Calculated properties

GGA-PBEsol run on Mn3Ru3In2C2 (space group P4mm, No. 99) finished: N(E) within ~0.2 eV of EF = 0.647 states/eV per atom, spin polarization ratio near the Fermi energy = -20.77 %, maximum spin magnetic moment on a single atom = 2.541 μB